Formula  Method  Remark  Base-10 logarithm of an upper limit to the limiting high-pressure rate constant k<sub>∞</sub> in cm³ molecule⁻¹ s⁻¹ at 100 °C  Base-10 logarithm of an upper limit to the limiting high-pressure rate constant k<sub>∞</sub> in cm³ molecule⁻¹ s⁻¹ at 200 °C  Base-10 logarithm of an upper limit to the limiting high-pressure rate constant k<sub>∞</sub> in cm³ molecule⁻¹ s⁻¹ at 300 °C  Base-10 logarithm of an upper limit to the limiting high-pressure rate constant k<sub>∞</sub> in cm³ molecule⁻¹ s⁻¹ at 400 °C
reaction of Hf(NH<sub>2</sub>)<sub>3</sub>F with NH<sub>3</sub> to form Hf(NH<sub>2</sub>)<sub>4</sub> and HF in the gas phase  collision-limit rate theory on PW6B95-D3(BJ)//ωB97X-D3(BJ)  the same calculation in ωB97M-V missed its lab check on rates; no saddle was found, and the real rate may be far lower  -26.7  -23.0  -20.5  -18.7
reaction of Ga(OH)<sub>2</sub>F with H<sub>2</sub>O to form Ga(OH)<sub>3</sub> and HF in the gas phase  collision-limit rate theory on CCSD(T)//ωB97X-D3(BJ)  the same calculation in ωB97M-V missed its lab check on rates; no saddle was found, and the real rate may be far lower  -12.9  -12.2  -11.7  -11.4